We ran hybrid DFT (HSE06) on the (11-20) face of V2AlN (R-3m) (7.1 Å thick) and found that its calculated band gap is 0.00 eV.